We ran r2SCAN, of the electrons alone, at long wavelengths on InSb2S4Cl in C2/m and found that its Δn is 0.523 and its refractive index n is 2.344.